Calculated properties

According to vdW-DF3-opt2, hexagonal CdTa4C2As [P-6m2] has an electronic density of states near the Fermi level (within about 0.2 eV) of 0.336 states/eV per atom.

At the r²SCAN+D3(BJ) level, trigonal Sn4VTe10 [P-3m1] (remark: doubtful: it relaxed to a cell whose proportions differ from the given one's by over 8%) shows an electronic density of states near the Fermi level (within about 0.4 eV) of 0.511 states/eV per atom, a spin polarization around the Fermi energy of 27.06 % and a largest local magnetic moment (spin contribution) of 2.065 μB.

At the DFT-PBEsol level, tetragonal Ni2PtAl5 [I4/mmm] shows an electronic density of states near the Fermi level (within about 0.2 eV) of 0.262 states/eV per atom, a Hill-averaged shear modulus GH of 64.02 GPa, a Hill-averaged Young's modulus of 168.8 GPa, an elastic modulus C11 of 241.9 GPa, an elastic modulus C12 of 99.76 GPa and an elastic modulus C13 of 130.0 GPa.

According to WC, orthorhombic Ni7PdPtMn3 [Pmmm] (1.5 GPa) has a net magnetic moment μ of 1.19 μ_B/atom.